DFT results

Q: What does r2SCAN+rVV10 give for the etch step (*Si)(*SiH)2Si(CH3) + HCl(g) → (*Si)(*SiH)SiCl(CH3) + *SiH2 (HCl breaking the Si-Si chain bond) on H-covered Si(110) with one adatom bound to each topmost Si (in-plane cell area of 1.25 nm²)?
A: The change in the cell's outward dipole (at the transition state, from the surface before the step) is -0.66 e Å, the Hirshfeld charge of the reacting Cl atom (at the transition state) is -0.32 e, the Hirshfeld charge of the reacting H atom (at the transition state) is -0.05 e and the change in the cell's outward dipole (with the products adsorbed, from the surface before the step) is -0.25 e Å.

Q: What does r2SCAN+rVV10 give for the etch step (*Ge)(*GeH)2Ge• + SF4(g) → (*Ge)(*GeH)2GeF + SF3(g) (the dangling bond taking F from SF4) on H-covered Ge(110) with one adatom bound to each topmost Ge (in-plane cell area of 1.36 nm²) (remark: a structure isn't fully relaxed)?
A: The change in the cell's outward dipole (after the step, with any gaseous product gone, from the surface before the step) is -0.14 e Å.